Calculations on an O atom (bonded to 2 In, 1 Ga and 1 Zn at 1.96 to 2.28 Å) in In-Ga-Zn oxide (amorphous, 3:1:1 metal atomic ratio) (no defects, quench #8) with DFT (r2SCAN) (remark: such values missed their lab check; a learned potential made the glass) yield an oxygen-17 quadrupolar coupling C_Q of -1.28 MHz and an asymmetry η$_{Q}$ of the quadrupole coupling tensor of 0.30.
With r2SCAN-D4/SMD//B3LYP-D4, we obtain for the rupture of the Si–N linkage of Si(NH$_{2}$)$_{2}$(OH)-NHSiH$_{3}$, a molecular model of silicon nitride, by HF together with acetic acid in aqueous medium (reactants plus 3 explicit H2O, preformed etchant complex conc. 1 M, associative mechanism) (remark: this method missed its lab check) a relative Gibbs energy of TS1 (Si-F formation, 25 °C, separated reactants taken as zero) of -5.3 kJ mol⁻¹, a relative Gibbs energy of intermediate 1 (adduct, 25 °C, separated reactants = 0) of -61.3 kJ mol⁻¹ and a G$_{rel}$ of the 3rd TS (Si-O bond-forming step, T = 25 °C, zero at separated reactants) of -49.0 kJ mol⁻¹.
With B3LYP-D4/C-PCM with 12 explicit outer waters, we obtain for [V(C$_{3}$H$_{2}$O$_{4}$)(H$_{2}$O)$_{4}$]+ in water (octahedral, triplet, ligand bound by 2 carboxyl O; ligand, in any protonation state: malonate) a mean vanadium–carboxyl oxygen bond length of 1.971 angstrom, a d$_{avg}$(V–OH₂) of 2.041 angstrom, a number of H-bonds donated to outer-shell waters of 8 and a number of hydrogen bonds accepted from outer-sphere water molecules of 3.
Calculations on the etch step HBr(g) → Br (on 2 Ga) + H (on 1 O) (HBr splitting its H-Br bond, starting over Ga and O) on β-Ga$_{2}$O$_{3}$(010) surface without terminating groups (in-plane cell area of 1.37 nm²) with rev-vdW-DF2//r2SCAN+rVV10 (remark: not checked against measurements; the surface is metastable, as it has a lower form) yield an E(product) − E(separated reactants) of -2.54 eV and an energy of the same dissociation from the separated reactants to its lowest product found, which may be bonded otherwise than in the equation of -2.63 eV.
Calculations on an O atom (bonded to 2 In and 1 Ga; 2.96 Å from the defect) at an O vacancy holding one H (charge -1; as H on metal; the missing O was bonded to 3 In and 1 Zn; nearest metals In at 1.9 Å, Zn at 2.2 Å, In at 2.3 Å, In at 2.5 Å and Ga at 3.2 Å) in amorphous In-Ga-Zn oxide (In:Ga:Zn = 4:1:1) with DFT (r2SCAN) (remark: not checked against measurements; a learned potential made the glass; it may ionize in a larger cell; metals trap two of the electrons, and in HSE06 such forms are almost never as stable as charge +1; without the cell's charged background, about 0.2 eV higher per unit of positive charge; with the core hole its sign may differ) yield an initial-state O 1s binding energy relative to the average for oxygen in the defect-free film of -0.52 eV and an initial-state contribution to the O 1s binding energy shift, referenced to the same atom with no defect present of -0.28 eV.
With RPBE//r2SCAN+rVV10, we obtain for the reaction I* + H* → HI(g) (recombinative desorption) at two bonded surface atoms (Ge-I and Ge-H) on otherwise H-covered Ge(110) (1.36 nm² cell) (remark: r2SCAN+rVV10 missed its lab check on barriers) an E$_{a}$ of 1.68 eV, a reverse barrier from the adsorbed products of 0.04 eV and an effective energy barrier including the desorption step (largest climb from any state to any later state) of 1.68 eV.
Calculations on the band of the Hf-O stretch of O bonded to C and Hf (mixed with the skeletal bend at O bonded to C and Hf; one mode per cell) at the reacting site after the step O-HfCl3* + glycol → O-HfCl2(OCH2CH2OH)* + HCl (earlier: HfCl4 binds at O-H and loses Cl as HCl) on α-cristobalite SiO$_{2}$(101) with a single-silanol density of 4.9 nm⁻² (simulation cell of 1.6 nm²) with rev-vdW-DF2 (remark: such values missed their lab check in r2SCAN+rVV10; the product may have lower forms) yield a harmonic wavenumber of 519 cm⁻¹.
Calculations on Zn$_{2}$SnO$_{4}$ (P$_{4122}$) doped to 3.1×10²¹ cm⁻³ with Ga on the Zn sublattice (12.5% of sites) (periodic supercell, dopant charge state q = 0, site next to 6 O, undoped r2SCAN cell parameters, site point group 2, SOC not included) with LAK on r2SCAN geometries (remark: not checked against measurements; another form is close in energy, and other methods may prefer it) yield an E$_{F}$ relative to the CB edge (undoped host, rigid bands, equal number of added electrons) of 1.902 eV and a g(E$_{F}$) of the undoped host in the rigid-band model at equal electron concentration of 3.5e+21 per eV per cm³.